Simulation summary

PtAu₅Ag₄ (space group P4/mmm, No. 123), cadmium substitutional on silver (Cd(Ag)) (site 1 of 2), 1/16 substitution; OFR2; density of electronic states g(E) within roughly 0.4 eV on either side of the Fermi level 0.367 states/eV per atom
CaYPd₅Ge₂ (space group P4/mmm, No. 123), neutral yttrium antisite on the calcium site (Y(Ca)), vs. pure elements, 36 atoms/cell; PBEsol; defect formation enthalpy ΔHf -1.2 eV
Ca₂Zn₃In (space group Cm, No. 8); r2SCAN+D3(BJ)-ATM; V/N 22 Å^3/atom
Ag₅In₂Sn (space group Pmmm, No. 47); PBEsol; heat of formation 0.0 eV atom⁻¹
La₂Sb (space group P4/nmm, No. 129); LDA; density of electronic states g(E) within roughly 0.4 eV on either side of the Fermi level 1.250 states/eV per atom
HfTi4N4 (space group I4/m), neutral Ti-on-Hf antisite, 36-atom cell, from the pure elements; r2SCAN; defect formation enthalpy ΔHf -0.3 eV
FePdSb₄ (001) (space group P2₁/c, No. 14), 9.6 Å slab; r2SCAN; density of electronic states g(E) within roughly 0.2 eV on either side of the Fermi level 0.442 states/eV per atom
Cd₃Hg₅Te₈ (space group Cm, No. 8), phosphorus substitutional on tellurium (P(Te)) (site 6 of 8), 1/16 substitution; PBEsol; substitution energy 1.0 eV